Calculated properties

When BaPd$_{2}$Si (No. 59) is calculated with MACE-MPA-0 (machine-learned potential), the E$_{f}$ is -0.7 eV/atom.

We ran PET-OMat-S (machine-learned potential) on Zr$_{3}$CrSe$_{6}$ (No. 148) and found that its E$_{f}$ is -1.2 eV/atom.

We ran MACE-MPA-0 (machine-learned potential) on Mn2PtIn3 (P4/mmm) and found that its E$_{f}$ is 0.0 eV/atom.

We ran RPA@r2SCAN on Ca$_{2}$Ir$_{2}$Al (No. 71) and found that its E$_{f}$ is -0.6 eV/atom.

When BaPdRuGe$_{2}$ (No. 119) is calculated with MACE-MPA-0 (machine-learned potential), the E$_{f}$ is -0.6 eV/atom.

When Li$_{2}$PtF$_{6}$ (No. 225) is calculated with rSCAN (remark: doubtful: it includes the strain energy of another functional's geometry), the E$_{f}$ is -2.1 eV/atom.

We ran GGA-PBEsol on ordered Mo$_{0.5}$W$_{0.5}$B$_{2}$ (No. 166) (R-3m ordering, 0% unlike pairs) and found that its E$_{f}$ is -0.4 eV/atom.

We ran r²SCAN on InGa$_{2}$B$_{3}$As$_{6}$ (No. 156) and found that its E$_{f}$ is 0.0 eV/atom.

When Ir$_{2}$Co$_{5}$Ni$_{3}$ (No. 156) is calculated with PET-OMat-S (machine-learned potential), the E$_{f}$ is 0.1 eV/atom.

When Ti2CrCoPt2Al2 (Pmmm) is calculated with GGA-PBEsol, the E$_{f}$ is -0.6 eV/atom.

When C$_{6}$H$_{12}$Te$_{2}$ (No. 2) is calculated with optB88-vdW (remark: doubtful: it includes the strain energy of another functional's geometry), the E$_{f}$ is 0.0 eV/atom.

When Ag$_{2}$GeSSe$_{2}$ (No. 36) is calculated with PET-OMAD-S (machine-learned potential), the E$_{f}$ is -0.2 eV/atom.

We ran GGA-PBEsol on NaV$_{2}$S$_{2}$O (No. 123) and found that its E$_{f}$ is -1.4 eV/atom.

When ZnSiO3 (phase not stated) is measured, the formation enthalpy is -1260 kJ/mol (298 K). When ZnSiO$_{3}$ (No. 167) is calculated with MACE-MPA-0 (machine-learned potential), the E$_{f}$ is -2.1 eV/atom.

When SrNiPdAlSi (No. 28) is calculated with r²SCAN, the E$_{f}$ is -0.6 eV/atom.

We ran r2SCAN+rVV10 on SnSc2Te4 (I-4m2) (remark: doubtful: it includes the strain energy of another functional's geometry) and found that its E$_{f}$ is -1.0 eV/atom.